We ran r²SCAN+rVV10 on the (001) surface of AuSb2 in Pa-3 (13.3 Å film) and found that its density of states within about 0.2 eV of the Fermi level is 0.355 states/eV per atom.